DFT results

1. monoclinic As2Pt (space group C2/c, monoclinic): PBEsol (remark: doubtful) direction-averaged hole mass m_h (harmonic mean) 0.993 m₀
2. monoclinic Ba3Br4I4Sr (space group Pm, monoclinic): rev-vdW-DF2 direction-averaged hole mass m_h (harmonic mean) 0.858 m₀
3. monoclinic BrCsH2Sn (space group Cm, monoclinic): SOGGA direction-averaged hole mass m_h (harmonic mean) 0.643 m₀
4. orthorhombic Ba4Br5P (space group Immm, orthorhombic): PBEsol (remark: doubtful) direction-averaged hole mass m_h (harmonic mean) 2.309 m₀